Calculated properties

formula & space group & theory & theoretical least direct gap [eV] \\
\hline
CaTa$_{2}$O$_{5}$(OH)$_{2}$ & Amm2 & HSE & 4.55 \\